[r2SCAN] rhombohedral Cd5Se4Te [No. 160], +0.5% (11-20) biaxial strain: V/N = 30.3 Å³/atom
[r2SCAN] orthorhombic V4AlB5 [No. 38]: D(E) averaged from about 0.2 eV below to about 0.2 eV above E_F = 0.447 states/eV per atom